First-principles data

Q: What does r2SCAN+rVV10 give for Hg₂Sb₃Cl (C2/c)?
A: The number of 3p electrons per chlorine atom in filled states is 5.7 and the barycentre of the filled part of the Cl 3p band referenced to the valence band edge Ev is -2.33 eV.